Formula & Case & Method & Remark & Result \\
\hline
gas-phase reaction WOF4 → WOF3 + F & - & rev-vdW-DF2//PBE0-D3(BJ) & - & ΔH$_{rxn}$ at 298 K 573.0 kJ/mol \\
protonolysis reaction WCl$_5$(g) + N$_2$H$_4$(g) → W(NH$_2$NH)Cl$_4$(g) + HCl(g) & - & r2SCAN-D4//ωB97X-D3(BJ) & the same calculation in ωB97M-V missed its lab check on transition metals' reaction enthalpies; strong spin-orbit coupling is left out & heat of reaction ΔH at 298 K -48.0 kJ/mol \\
the gas-phase reaction La(nPr)3 → LaH(nPr)2 + propene & - & PBE0-D3(BJ) & not checked against measurements & heat of reaction at 298 K (ΔH, negative if exothermic) 123.1 kJ/mol; ΔS(298 K, 1 bar) for the reaction 188 J/(mol K) \\
gas-phase reaction AlH2F → AlH + HF & - & ωB97M-V//PBE0-D3(BJ) & not checked against measurements & heat of reaction at 298 K (ΔH, negative if exothermic) 294.7 kJ/mol; Δ$_r$G (298 K, 1 bar) 259 kJ/mol; Δ$_r$G (500 K, 1 bar) 234 kJ/mol; Δ$_r$G (700 K, 1 bar) 210 kJ/mol \\
gas-phase reaction Ru(MeCp)(dmpd) + NH3 → Ru(MeCp)(NH2) + Hdmpd & dmpd: 2,4-dimethylpentadienyl & r2SCAN-D4//PBE0-D3(BJ) & not checked against measurements & heat of reaction at 298 K (ΔH, negative if exothermic) 210.6 kJ/mol \\
gas-phase reaction Nb(CH3O)5 → Nb(CH3O)3(HCHO) + CH3OH & - & PBE0-D3(BJ) & not checked against measurements & ΔH$_{rxn}$ at 298 K 150.6 kJ/mol; reaction entropy change, ΔS$_r$, at 298 K and 1 bar 161 J/(mol K) \\
gas-phase reaction AlH(CH3)F → AlH(CH3) + F & - & PBE0-D3(BJ) & not checked against measurements & ΔH$_{rxn}$ at 298 K 640.4 kJ/mol; reaction entropy change, ΔS$_r$, at 298 K and 1 bar 130 J/(mol K) \\
gas-phase reaction Al(EtCp)I2 → Al(EtCp)I + I & - & r2SCAN+rVV10//PBE0-D3(BJ) & not checked against measurements & ΔH$_{rxn}$ at 298 K 301.3 kJ/mol \\
the gas-phase addition MoOCl4 + BH3 → MoH(BH2O)Cl4 & - & PBE0-D3(BJ)//ωB97X-D3(BJ) & not checked against measurements; a species has a lower, rearranged form & heat of reaction ΔH at 298 K -42.1 kJ/mol \\
gas-phase reaction TiCp(OMe)3 + H2O → Ti(OH)(OMe)3 + CpH & - & CCSD(T)//PBE0-D3(BJ) & not checked against measurements & heat of reaction at 298 K (ΔH, negative if exothermic) 18.3 kJ/mol \\
gas-phase SiH$_2$Cl$_2$ activation by RhH(CO)$_3$ through oxidative addition to yield RhH$_2$(SiHCl$_2$)(CO)$_3$ & - & CCSD(T)//ωB97X-D3(BJ) & the same calculation in ωB97M-V missed its lab check on transition metals' reaction enthalpies & heat of reaction ΔH at 298 K -78.5 kJ/mol \\
protonolysis reaction SiHCl$_3$(g) + HN(CH$_3$)$_2$(g) → SiCl$_3$N(CH$_3$)$_2$(g) + H$_2$(g) & - & PW6B95-D3(BJ)//ωB97X-D3(BJ) & - & heat of reaction ΔH at 298 K -65.5 kJ/mol \\
the gas-phase reaction Al(CH3CH2CH2CH2)(CH3)2 → Al(CH3CH2CH2CH2)(CH3) + CH3 & - & ωB97M(2)//PBE0-D3(BJ) & not checked against measurements & ΔH$_{rxn}$ at 298 K 353.8 kJ/mol \\
the gas-phase reaction SiCl(CH3)3 + SiH(OSiH3)3 → SiH(CH3)3 + SiCl(OSiH3)3 & second reactant: a molecular model of a hydride; surface modeled: silica & PBE0-D3(BJ)//ωB97X-D3(BJ) & not checked against measurements & heat of reaction ΔH at 298 K 10.2 kJ/mol \\
the gas-phase silylation NbF5 + Si2Cl6 → Nb(SiCl3)F4 + SiCl3F & - & ωB97M-V//ωB97X-D3(BJ) & not checked against measurements & heat of reaction ΔH at 298 K 12.3 kJ/mol; Gibbs free energy of reaction at 100 °C and 1 bar 6.1 kJ/mol; Gibbs free energy of reaction at 200 °C and 1 bar 4.1 kJ/mol; Gibbs free energy of reaction at 300 °C and 1 bar 2.1 kJ/mol; Gibbs free energy of reaction at 400 °C and 1 bar 0.1 kJ/mol \\
the gas-phase silylation Ir(CH2CHCH2)(CO)3 + SiH4 → Ir(SiH3)(CO)3 + CH3CHCH2 & - & PW6B95-D3(BJ)//ωB97X-D3(BJ) & not checked against measurements & heat of reaction ΔH at 298 K -33.0 kJ/mol \\
gas-phase reaction SiH3(SiMe3) → SiH2 + SiHMe3 & - & r2SCAN-D4//PBE0-D3(BJ) & - & heat of reaction at 298 K (ΔH, negative if exothermic) 244.8 kJ/mol \\
gas-phase reaction Ga(iPr-amd) + H2O → Ga(OH) + HiPr-amd & iPr-amd: N,N'-diisopropylacetamidinato & CCSD(T)//PBE0-D3(BJ) & not checked against measurements & heat of reaction at 298 K (ΔH, negative if exothermic) -1.9 kJ/mol \\
gas-phase oxidative addition Ir(MeCp) + SiH2Cl2 → Ir(SiH2Cl)(MeCp)Cl & - & PBE0-D3(BJ)//ωB97X-D3(BJ) & the same calculation in ωB97M-V missed its lab check on transition metals' reaction enthalpies; strong spin-orbit coupling is left out & heat of reaction ΔH at 298 K -326.9 kJ/mol \\
gas-phase reaction SeH(iBu) → Se + isobutane & - & ωB97M-V//PBE0-D3(BJ) & not checked against measurements & heat of reaction at 298 K (ΔH, negative if exothermic) 147.2 kJ/mol; Δ$_r$G (298 K, 1 bar) 115 kJ/mol; Δ$_r$G (500 K, 1 bar) 93 kJ/mol; Δ$_r$G (700 K, 1 bar) 71 kJ/mol \\
the gas-phase ligand exchange Ru(EtCp)(dmpd) + Al(CH3)3 → Ru(dmpd)(CH3) + Al(EtCp)(CH3)2 & dmpd: 2,4-dimethylpentadienyl & PBE0-D3(BJ)//ωB97X-D3(BJ) & not checked against measurements & heat of reaction ΔH at 298 K 233.3 kJ/mol \\
gas-phase reaction CH3N(CH3)CH2CHNCH3 → CH3N(CH3)CH2CHN + CH3 & - & ωB97M-V//PBE0-D3(BJ) & not checked against measurements & ΔH$_{rxn}$ at 298 K 311.3 kJ/mol \\
protonolysis reaction AlF$_3$(g) + CH$_3$OH(g) → Al(CH$_3$O)F$_2$(g) + HF(g) & - & ωB97M-V//ωB97X-D3(BJ) & - & heat of reaction ΔH at 298 K 40.9 kJ/mol; Gibbs free energy of reaction at 100 °C and 1 bar 39.7 kJ/mol; Gibbs free energy of reaction at 200 °C and 1 bar 39.8 kJ/mol; Gibbs free energy of reaction at 300 °C and 1 bar 39.8 kJ/mol; Gibbs free energy of reaction at 400 °C and 1 bar 39.8 kJ/mol \\
gas-phase reaction POCl3 + NH3 → POCl2(NH2) + HCl & - & ωB97M-V//PBE0-D3(BJ) & not checked against measurements & heat of reaction at 298 K (ΔH, negative if exothermic) -26.5 kJ/mol; Δ$_r$G (298 K, 1 bar) -30 kJ/mol; Δ$_r$G (500 K, 1 bar) -32 kJ/mol; Δ$_r$G (700 K, 1 bar) -35 kJ/mol \\
addition reaction CrO$_2$Cl$_2$ + CH$_3$OH → CrO(CH$_3$O)(OH)Cl$_2$ in the gas phase & - & PW6B95-D3(BJ)//ωB97X-D3(BJ) & not checked against measurements & heat of reaction ΔH at 298 K 45.3 kJ/mol \\
gas-phase reaction CH2NCCH → CHCNCH + H & - & ωB97M(2)//PBE0-D3(BJ) & - & ΔH$_{rxn}$ at 298 K 417.7 kJ/mol \\
gas-phase reaction AlH2Cp → AlH2 + Cp & - & PBE0-D3(BJ) & not checked against measurements & ΔH$_{rxn}$ at 298 K 331.8 kJ/mol; reaction entropy change, ΔS$_r$, at 298 K and 1 bar 170 J/(mol K) \\
the gas-phase oxidative addition Pt(CH2CHCH2)2 + NH3 → PtH(CH2CHCH2)2(NH2) & - & ωB97M-V//ωB97X-D3(BJ) & this method missed its lab check on transition metals' reaction enthalpies & heat of reaction ΔH at 298 K 129.5 kJ/mol; Gibbs free energy of reaction at 100 °C and 1 bar 184.0 kJ/mol; Gibbs free energy of reaction at 200 °C and 1 bar 198.4 kJ/mol; Gibbs free energy of reaction at 300 °C and 1 bar 212.6 kJ/mol; Gibbs free energy of reaction at 400 °C and 1 bar 226.6 kJ/mol \\
metathesis reaction HfF$_4$ + AlH$_3$ → HfHF$_3$ + AlH$_2$F in the gas phase & - & PW6B95-D3(BJ)//ωB97X-D3(BJ) & not checked against measurements & heat of reaction ΔH at 298 K 26.2 kJ/mol \\
gas-phase reaction Al(N(CH3)2)Cl2 → AlCl2 + N(CH3)2 & - & rev-vdW-DF2//PBE0-D3(BJ) & not checked against measurements & ΔH$_{rxn}$ at 298 K 361.1 kJ/mol \\
metathesis reaction GeH$_4$ + SiH$_3$N(CH$_3$)$_2$ → GeH$_3$N(CH$_3$)$_2$ + SiH$_4$ in the gas phase & - & CCSD(T)//ωB97X-D3(BJ) & not checked against measurements & heat of reaction ΔH at 298 K 41.5 kJ/mol \\
gas-phase reaction S(OEt)2 → SH(OEt) + MeCHO & - & r2SCAN-D4//PBE0-D3(BJ) & not checked against measurements & heat of reaction at 298 K (ΔH, negative if exothermic) 21.1 kJ/mol \\